RuNb$_3$Hf$_2$N$_6$ (Amm2) by HSE06 hybrid DFT -> density of electronic states g(E) within roughly 0.4 eV on either side of the Fermi level 0.288 states/eV per atom
C$_{24}$H$_{15}$F$_6$O$_8$AsS$_8$ (P$\bar{1}$) by revM06 (remark: doubtful) -> calculated direct gap E$_g$,dir 1.233 eV
Al$_4$Cu$_4$La$_3$ (I$\bar{4}$3m) by DFT (PBEsol) -> calculated density 5.913 g/cm3, mean nearest-neighbour distance 2.576 Å, cell length a 7.591 Å, average nearest-neighbor distance at the 4-coordinate Al site 2.516 Å
Cu$_5$Au$_4$Co (P3m1) by r2SCAN meta-GGA -> net spin moment 0.20 μB per atom